Zr12Co6Sb (Im-3) | DFT-r2SCAN | Zr magnetic moment 0.05 μ_B
Cu3 Mg2 Rh1 (R-3m) | DFT-r2SCAN | reflectance at a wavelength of 450 nm 66 % | reflectance at a wavelength of 550 nm 69 % | reflectance at a wavelength of 633 nm 67 % | reflectance at a wavelength of 650 nm 66 %
Co2 Sb1 Te3 (Pm) | DFT-r2SCAN | magnetization 0.091 T | spin polarisation P(EF) 91 %
Ba1 P1 Pd1 (P213) | DFT-r2SCAN | average partial charge on barium by Bader partitioning 1.28 e | average partial charge on palladium by Bader partitioning -0.48 e | average partial charge on phosphorus by Bader partitioning -0.80 e
F7 Na2 Nb1 (C2/c) | r2SCAN shifted to the HSE06 gap | refractive index n (λ → ∞) 1.51 | ε∞ 2.27 | optical constant n at 589 nm 1.52 | birefringence in the long-wavelength limit 0.024 | birefringence at 589 nm 0.025 | Abbe number (νd) 59
Cu1 Pd1 Zr1 (I4mm) | DFT-r2SCAN | reflectance at a wavelength of 450 nm 41 % | reflectance at a wavelength of 550 nm 48 % | reflectance at a wavelength of 633 nm 48 % | reflectance at a wavelength of 650 nm 48 %
C10H24N2O4 (C2/m) | r2SCAN+rVV10 shifted to the HSE06 gap | refractive index n (λ → ∞) 1.52 | ε∞ 2.31 | optical constant n at 589 nm 1.53 | birefringence in the long-wavelength limit 0.091 | birefringence at 589 nm 0.097 | Abbe number (νd) 65
Ba2 Pd4 Sn3 (Cmce) | DFT-r2SCAN | ωp 3.09 eV | root mean square (RMS) electron velocity on the Fermi surface 3.95 ×10⁵ m/s | electrical resistivity times electron MFP 22.5 ×10⁻¹⁶ Ω m² | lowest Drude plasma frequency 2.65 eV | plasma frequency along the direction where it is highest 3.32 eV | figure of merit ρλ along the optimal transport axis 19.7 ×10⁻¹⁶ Ω m²
Er2 O4 Sr1 (Pnma) | DFT-r2SCAN | 44 component of the elastic stiffness tensor in Voigt notation 78.3 GPa | 55 component of the elastic stiffness tensor in Voigt notation 67.3 GPa | 66 component of the elastic stiffness tensor in Voigt notation 65.5 GPa
Cl2 H1 Pa1 (P63/mmc) | r2SCAN+rVV10 | nearest-neighbour bond length d(Pa–H) 2.19 Å | nearest-neighbour bond length d(Pa–Cl) 2.89 Å
Ca1 Pb1 Zn1 (P63/mmc) | DFT-r2SCAN | mean interband ε″ (800–2500 nm) 25
Fr4USe4 (I-42m) | r2SCAN+rVV10 | E above hull 48 meV per atom | density 5.84 g/cm³ | formation energy with SOC -1.355 eV per atom
Prussian blue analogue CsMnCr(CN)6 | DFT-r2SCAN | C 2p orbital occupancy per atom 2.5 | occupied C 2p band centre relative to the VBM -4.36 eV | N 2p orbital occupancy per atom 3.7 | occupied N 2p band centre relative to the VBM -4.52 eV
Ra2NpCmO6 (C2/m) | r2SCAN shifted to the HSE06 gap | index of refraction for 589 nm light polarized perpendicular to the bc-plane 2.06 | n (E ∥ c, λ = 589 nm) 2.13 | refractive index for 589 nm light polarised parallel to the b-axis 2.13
Nb1 P1 Ti2 (Cmcm) | DFT-r2SCAN | 44 component of the elastic stiffness tensor in Voigt notation 79.7 GPa | 55 component of the elastic stiffness tensor in Voigt notation 98.8 GPa | 66 component of the elastic stiffness tensor in Voigt notation 97.9 GPa
Cu2MoO4 (Fddd) | r2SCAN shifted to the HSE06 gap | refractive index for 589 nm light polarised parallel to the a-axis 2.91 | refractive index for 589 nm light polarised parallel to the b-axis 2.63 | n (E ∥ c, λ = 589 nm) 2.98
C36H36N2Si2 (P-1) | r2SCAN+rVV10 | average Bader volume of N 13.4 Å³ | average Bader volume of H 6.8 Å³ | average Bader volume of Si 4.4 Å³ | average Bader volume of C 12.2 Å³
Ge4 K2 O7 (P-3m1) | DFT-r2SCAN | K0 57 GPa
Au3 Cu1 Pd4 (I4/mmm) | DFT-r2SCAN | DOS at EF with SOC 0.53 per eV per atom
Mo2Fe21B6 (Fm-3m) | DFT-r2SCAN | logarithmic derivative of the magnetic moment with respect to volume 0.92 | B 215 GPa
Ca2 In1 Rh4 Sn3 (P-4m2) | DFT-r2SCAN | color coordinate L* 80 | a* 1 | yellowness (b*) 7 | chroma C* 7
Hf2MoB2 (Immm) | DFT-r2SCAN | NN B–B separation 1.82 Å | nearest-neighbour bond length d(Mo–B) 2.37 Å | nearest-neighbour bond length d(Hf–B) 2.53 Å
Hf1 O5 Sr1 V1 (C2/c) | r2SCAN+U | atomic volume 14.2 Å³ per atom
HfAgZn14 (Amm2) | DFT-r2SCAN | reflection dip wavelength λ_dip 620 nm | reflectivity at the dip wavelength 70 %
Au1 Co1 Ti3 (Cmcm) | DFT-r2SCAN | worst-axis ρ0λ 32.0 ×10⁻¹⁶ Ω m² | transport spin polarisation 0.0 %
Cl1 H4 N1 (P63mc) | r2SCAN+rVV10 | valence-band hole effective mass within the ab plane 35 mₑ
C16H15N3O6 (P1) | r2SCAN+rVV10 | nearest-neighbour bond length d(H–O) 0.97 Å | nearest-neighbour bond length d(H–N) 1.02 Å | nearest-neighbour bond length d(C–H) 1.08 Å | nearest-neighbour bond length d(C–O) 1.22 Å | nearest-neighbour bond length d(O–N) 1.24 Å | nearest-neighbour bond length d(C–N) 1.32 Å
Ag6 Ba12 Ir1 (R-3) | DFT-r2SCAN | average partial charge on barium by Bader partitioning 0.99 e | average partial charge on iridium by Bader partitioning -2.09 e | average partial charge on silver by Bader partitioning -1.63 e
Cd4 In1 Sr5 (P4/mmm) | DFT-r2SCAN | reflection dip wavelength λ_dip 710 nm | reflectivity at the dip wavelength 54 %
Ca1 In4 Y3 (R-3m) | DFT-r2SCAN | ΔHf -0.59 eV per atom
RbBiSeS (R3m) | r2SCAN+rVV10 | atomic volume 30.0 Å³ per atom
TiMnIrZn (F-43m) | DFT-r2SCAN | Zn 3d orbital occupancy per atom 9.9 | occupied Zn 3d band center relative to the Fermi level -7.58 eV